Calculated properties

- adsorbate-free Si(001)-(2×1) strained biaxially by +1.5% in the surface plane, reaction PH3(g) → PH2* + H* (dissociative adsorption) at the two atoms of one dimer (bare Si and bare Si), 2.44 nm² surface cell: rev-vdW-DF2//r2SCAN+rVV10 (remark: not checked against measurements) precursor-state adsorption energy before reaction (negative = bound) -1.14 eV, energy of reaction, from isolated reactants to product -2.18 eV